Calculated properties

* Ca3Cu2Zn7 (R-3m): r2SCAN meta-GGA L* 91, CIELAB a* -1, b* value 9, chroma C* 9
* InAg4Sr5 (No. 123): r2SCAN meta-GGA L* 73, CIELAB a* 1, b* value -6, chroma C* 6